DFT results

## zinc-blende InP (F-43m), Ti substituting for In, 1 in 16
r²SCAN+rVV10 results
cell spin magnetic moment: 1 μ_B
maximum spin magnetic moment on a single atom: 0.765 μ_B

## trigonal Fr$_3$TeSe (P3, trigonal), antimony replacing selenium (Sb$_\text{Se}$), 1-in-6 replacement
TM results
cell spin magnetic moment: 1 μ_B
maximum spin magnetic moment on a single atom: 0.251 μ_B